DFT results

r²SCAN gives Sc4Zr5 (P6/mmm) a charge-current spin polarization Pj (majority spin positive) of 0.00 %, a smallest principal plasma frequency of 2.13 eV, an intraband plasma frequency maximised over crystal directions of 2.20 eV, a ρλ product of 26.1 10⁻¹⁶ Ω m², a minimum ρλ over the transport axes of 23.8 10⁻¹⁶ Ω m² and a ρλ figure of merit along the least favorable axis of 32.6 10⁻¹⁶ Ω m².
r²SCAN gives Li4Al3NbO8 (P63/mmc) (element: O) a mean screening shift of the O 1s core level of 2.12 eV.